Ag2GeS3 in No. 9 was studied in PBEsol (remark: without LO-TO splitting), where its highest Γ-point phonon frequency equals 401 cm^-1. The point defect Vac(Hf)⁰ (next to 1 Cu and 7 Zn) in Zn5CuHf6 in No. 12 (24 atoms per supercell) was studied in r2SCAN+SOC, where its DOS near EF (about ±0.4 eV) equals 0.779 states/eV per atom. a (0 1 0)-oriented ZnTe surface in No. 59 (19.8 Å thick layer) was studied in PET-OMAD-S (machine-learned potential), where its surface energy γ equals 0.2 J/m². As measured, ZnTe (F-43m) has a surface energy of 0.56 J/m² ((110) face, fracture energy, fracture experiments). Within r2SCAN+rVV10+SOC, the point defect Vac(Zr)⁰ in Cu2TiZrSi4 in No. 99 (32-atom supercell, elemental reference states) (remark: doubtful: it includes the strain energy of another functional's geometry) is found to have a formation energy of 4.9 eV.